Calculated properties

compound & space group & functional & net magnetic moment μ [μ_B/atom] \\
\hline
trigonal CaMn$_2$Sb$_2$ & No. 164 & r²SCAN+rVV10 & 0.00 \\